Simulation summary

Q: What does HSE give for S on Se's site in GeAsSe (space group Pnna)?
A: The minimum S–Ge interatomic distance in charge state 0 is 2.23 Å and the displacement of S from the lattice site in charge state 0 is 0.15 Å.